{"formula": "La3Rh3CdPb2", "sg": "Amm2, #38", "xc": "DFT (r2SCAN)", "crystallographic density Dx [g/cm^3]": 9.72, "energy relative to competing phases [meV atom⁻¹]": 20, "crystal binding energy relative to isolated atoms [eV/atom]": 4.58, "DOS at EF [per eV per atom]": 0.65}
{"formula": "NaVWO6", "sg": "P-3, #147", "xc": "DFT (r2SCAN)", "theoretical smallest direct gap [eV]": 3.31}
{"formula": "Fe2MoGa", "sg": "Fm-3m, #225", "xc": "DFT (r2SCAN)", "average volume per atom [Å^3/atom]": 13.1}
{"formula": "Lu2SnTe4", "sg": "P2/c, #13", "xc": "r2SCAN+rVV10", "formation energy per atom [eV/atom]": -1.13}